## Y8Ge3Te4S [R-3m]
r2SCAN+rVV10 results
imaginary dielectric function ε_2 (interband only) at 3 eV: 7.5
imaginary dielectric function ε_2 (interband only) at 5 eV: 9.5

## ScMgPdPt [F-43m]
r²SCAN results
imaginary dielectric function ε_2 (interband only) at 3 eV: 7.2
imaginary dielectric function ε_2 (interband only) at 5 eV: 8.4

## CuAuSb2 [Amm2]
r²SCAN results
imaginary dielectric function ε_2 (interband only) at 3 eV: 8.9
imaginary dielectric function ε_2 (interband only) at 5 eV: 7.7

## ZrTa14Nb [Cmmm]
r²SCAN results
imaginary dielectric function ε_2 (interband only) at 3 eV: 15
imaginary dielectric function ε_2 (interband only) at 5 eV: 15